{"compound": "ScIr3B", "space_group": "Pm-3m", "method": "r²SCAN+rVV10", "B0 [GPa]": 264}